We ran r2SCAN+rVV10 on Ba2La2CuGa3 (Pmm2) and found that its atomic volume is 29.4 Å³ per atom.
When the (10-17) surface plane of rhombohedral KZrSe2 (R-3m) is calculated with DFT (PBE), the E_vac − EF is 2.32 eV.